[LDA] C₃Mo₂TiV₃ (P3m1, No. 156) (remark: doubtful: it includes the strain energy of another functional's geometry): formation energy per atom = -0.46 eV/atom
[r2SCAN] AsKLiNa (R3m, No. 160): formation energy per atom = -0.58 eV/atom
[BLYP] NaCu2VSe4 (P-42m): formation energy per atom = -0.70 eV/atom
[r2SCAN-L] TiSnPtS6 (P3m1) (remark: doubtful: it includes the strain energy of another functional's geometry): formation energy per atom = -0.79 eV/atom
[OFR2] Ir₂MgTa (I4/mmm, No. 139): formation energy per atom = -0.62 eV/atom
[optB88-vdW] PdPt₃Te₄ (C2/m, No. 12) (remark: doubtful: it includes the strain energy of another functional's geometry): formation energy per atom = -0.18 eV/atom
[r2SCAN] NbRu₆Si₄W (I4/mmm, No. 139): formation energy per atom = -0.52 eV/atom
[PBEsol] GeNbSi₃W (P4/mmm, No. 123): formation energy per atom = -0.43 eV/atom
[HSE06] K2BiIO6 (Fm-3m) (remark: doubtful: two programs disagree under PBEsol): formation energy per atom = -1.08 eV/atom
[OFR2] Au₂Se₃Si (Cc, No. 9): formation energy per atom = -0.16 eV/atom
[HSE06] SrYAuSe3 (Cmcm): formation energy per atom = -1.66 eV/atom
[HSE06] Br₆Ca₂InK (R3, No. 146): formation energy per atom = -1.90 eV/atom